Simulation summary

crystal; system; method; remark; 0 K thermochemical threshold energy [eV]
ionizing collision of an electron with a free HCNH molecule producing HNC + H⁺ + 2e; parent molecule: iminomethyl radical; B2GP-PLYP-D3(BJ)//ωB97X-D3(BJ); not checked against measurements; 14.94